Simulation summary

With r²SCAN, we obtain for BaZnO2(1 3 0) surface in Cmcm (Zn-terminated, with Ba beneath, from the bulk band edges) a CBM depth below vacuum of 0.9 eV. Calculations on Ca2CrNbO6(0 0 1) surface in P21/c (Ca2O2-terminated, with 2 O beneath, from the bulk band edges) with r2SCAN+U yield a CBM depth below vacuum of 1.2 eV.